## Al<sub>4</sub>PAs<sub>2</sub>Sb in #111, nitrogen incorporated on the phosphorus sublattice (NP), 1 of 8 replaced
PBE results
substitution energy: 0.61 eV

## antifluorite K<sub>2</sub>S (111), 4.3 Å thick film
r2SCAN results
surface energy: 0.21 J/m2

## TiTa2NbAl12 in Pmmm, neutral Al vacancy (site 5 of 6), 32-atom cell, from the pure elements
r2SCAN results
formation energy: 2.43 eV

## Zn<sub>3</sub>SSe<sub>2</sub> (10-10) in #186, 6.9 Å thick film
HSEsol results
computed band gap: 2.86 eV

## Bi<sub>2</sub>Sb<sub>2</sub>S<sub>3</sub>Se<sub>3</sub> in #8
PBE+D3(BJ) results
density: 6.504 g/cm³
mean distance to the nearest neighbour: 2.640 Å
lattice constant a: 14.54 Å
lattice constant b: 3.929 Å
lattice constant c: 8.912 Å
β of the conventional cell: 94.03 °

## LaCuAl<sub>3</sub> in #107
WC results
remark: doubtful: it includes the strain energy of another functional's geometry
formation energy: -0.49 eV/atom

## GeSn7 in P-43m, neutral Ge interstitial, 32-atom cell, Sn-rich
PBE results
remark: doubtful
formation energy: 1.56 eV

## CdSiBi<sub>2</sub> in #122
PBEsol results
formation energy: 0.25 eV/atom

## GaAlS<sub>3</sub> in #8
PBE results
remark: doubtful: it includes the strain energy of another functional's geometry
formation energy: -0.78 eV/atom

## GeSiO4 in P21, (001) surface, 14.1 Å film
HSE06@PBE results
computed band gap: 4.84 eV

## GaAlN2 in Cm, (010) surface, 6.3 Å film
PBE0@PBE results
ionization energy: 7.15 eV

## zinc-blende GaN in F-43m, (110) surface, 8.1 Å film
r2SCAN results
ionization energy: 5.90 eV
measured: GaN (P63mc): ionisation energy = 7.5 eV (p-type; sum of electron affinity and band gap)

## Sn<sub>3</sub>MgO<sub>4</sub>, 2D slab
r2SCAN results
hole mass (harmonic mean over directions): 8.927 m_e

## CdSnPSb in #160, arsenic incorporated on the phosphorus sublattice (AsP), 1 of 7 replaced
PBE results
substitution energy: -0.08 eV

## HfZrO<sub>4</sub> in #31, neutral zirconium vacancy (VZr), 24 atoms per supercell, pure elements as reference
LDA results
remark: doubtful: it includes the strain energy of another functional's geometry
formation energy: 18.17 eV

## Heusler FeCo<sub>2</sub>Ge, nickel incorporated on the cobalt sublattice (NiCo), 1 of 16 replaced
SCAN results
density of states within about 0.4 eV of the Fermi level: 0.304 states/eV per atom
spin polarisation near the Fermi level: 1.13 %
net spin moment of the cell: 47.83 μB
largest spin moment on one atom: 3.110 μB

## hexagonal Pd<sub>2</sub>Ge in #189
LDA results
density of states within about 0.2 eV of the Fermi level: 0.211 states/eV per atom

## BP in P3m1, O substituting for P (site 1 of 2), 1 in 18
rev-vdW-DF2 results
computed widest gap near the Fermi level: 0.586 eV
computed gap between filled and empty levels: 0.000 eV
measured: undoped BP (sphalerite): band gap = 2.1 eV (298 K, approximate)

## Zr<sub>2</sub>CN in #123, neutral zirconium vacancy (VZr) (next to 4 C and 2 N), 32-atom simulation cell
r2SCAN results
mean outward shift of the defect site's first shell of neighbours: 0.097 Å
largest shift of a host atom: 0.116 Å

## NaCoOTe in #160
PBEsol results
formation energy: -0.58 eV/atom

## LuYO<sub>3</sub> in #156, barium incorporated on the lutetium sublattice (BaLu), biaxial ε<sub>∥</sub> = +1% on (0001), doping level 1/6
PBEsol results
computed widest gap near the Fermi level: 4.252 eV
computed gap between filled and empty levels: 0.000 eV

## Ga<sub>2</sub>Al<sub>3</sub>P<sub>4</sub>As in #8
PBEsol results
volume: 20.8 Å³/atom

## Ag2In5 in C2/m, (001) surface, 14.2 Å film
r2SCAN results
work function: 4.06 eV

## TiTaSi<sub>4</sub> (110) in #22, 4.1 Å thick film
PBE results
density of states within about 0.2 eV of the Fermi level: 0.704 states/eV per atom

## InScN<sub>2</sub> (11-20) in #156, 5.3 Å thick film
PBEsol results
electron affinity: 3.55 eV

## aragonite-type SrCO<sub>3</sub> (001), 8.5 Å thick film
PBE results
computed band gap: 3.49 eV

## RbAu in #221, platinum incorporated on the gold sublattice (PtAu), doped with 12.5% platinum
PBEsol results
remark: doubtful
net spin moment of the cell: 0.481 μB
largest spin moment on one atom: 0.341 μB

## MoSSe in #8, 2D slab, layer count 1
LDA results
remark: doubtful
ionization energy: 5.60 eV

## MgZnO<sub>2</sub> in #12, neutral zinc vacancy (VZn) (site 1 of 2), 24 atoms per supercell, pure elements as reference
r2SCAN results
formation energy: 4.97 eV

## CuPt-ordered GaAlAs<sub>2</sub>
LDA results
volume: 22.4 Å³/atom

## Zn5S2Se3 in I-4m2, (100) surface, 4.0 Å film
PBE results
surface energy: 0.26 J/m2

## bcc Cr (111), 5.7 Å thick film
r2SCAN+rVV10 results
remark: doubtful
surface energy: 4.17 J/m2
measured: Cr (bcc, Im-3m): mean surface energy = 2.32 J/m² (best value, extrapolated to 0 K)